At the r2SCAN+rVV10 level, a (001)-oriented Mn3Sb4(N2H4)2(OH)2S8 surface in #2 (outermost layer Sb, subsurface S, S, Sb and S) shows a surface energy of 0.5 J/m^2. According to r2SCAN+rVV10, AuVO4 in #9 has a monolayer electron affinity of 5.81 eV, a layer thickness d (between outermost atomic centres) of 3.83 Å, an interlayer spacing in the crystal of 5.31 Å and a min. interlayer contact length of 2.72 Å. According to r²SCAN, interstitial vanadium diffusion in 3C-SiC (q = 0, unpaired electrons: 5) (remark: In r2SCAN, at the highest saddle, a mostly filled level lies 0.13 eV above the host's conduction edge, so with that method's gap the defect may not hold this charge there; If the spin changes on the way, to 3 unpaired electrons, the barrier in r2SCAN could be as low as 2.88 eV; If the spin changes on the way, to 3 unpaired electrons, the barrier in HSE06 could be as low as 2.90 eV; If the spin changes on the way, to 1 unpaired electrons, the barrier in r2SCAN in the smaller cell could be as low as 3.09 eV) has a three-dimensional migration energy of 3.48 eV. According to r2SCAN+rVV10 with HSE06 band edges, I replacing Te in BaY2Te4 in #62 (4c site (0.37, 0.25, 0.53)) has a (0/+1) donor level above the valence band of 1.38 eV and a donor ionization energy (0/+1) of 0.03 eV.